DFT results

When BaZr on amorphous HfO2 is calculated with r2SCAN (remark: a learned potential made the glass), the metal work function after separation from the dielectric is 2.388 eV and the rigid work of separation is 2.627 J/m2.
We ran r2SCAN+rVV10 on CoPt(100)/Sb2Te(0001) and found that its separation work is 2.16 J/m2, its minimum atom–atom distance between film and substrate is 2.63 angstrom and its contact potential difference (CPD) is 0.39 eV.
When ZrSi on c-BN(001) is calculated with r2SCAN, the interface energy is 3.00 J/m2.
When β-Al1.25Ga0.75O3/β-Al0.75Ga1.25O3 on β-Al1.25Ga0.75O3(001) is calculated with a dielectric-dependent hybrid + spin-orbit coupling (remark: this method failed a lab check: barrier for holes), the barrier height for holes going from β-Al1.25Ga0.75O3 to β-Al0.75Ga1.25O3 is -0.137 eV.
We ran r2SCAN+rVV10 with HSE06 band edges on TaSb2(20-1) on a Ba2ZrS4(001) substrate (remark: this method failed a lab check: a barrier's change between two metals on one substrate) and found that its Schottky barrier to the conduction band is -0.05 eV and its Schottky barrier to the valence band is 1.42 eV.
When MgGeP2(101) on AgAlSe2(101), fit 3 is calculated with HSE06 (remark: this method missed its lab check), the barrier height for holes going from MgGeP2 to AgAlSe2 is 0.31 eV and the barrier height for electrons going from AgAlSe2 to MgGeP2 is 0.08 eV.
We ran r2SCAN+rVV10 on R3m NiS(02-21) on Fm-3m K2SnCl6(110) (remark: this method failed a lab check: work of separation) and found that its separation work is 0.23 J/m2.
When C2/m Pt3Si(11-1) on R-3 MgPSe3(0001) is calculated with r2SCAN+rVV10 (remark: this method failed a lab check: work of separation), the separation work is 0.86 J/m2.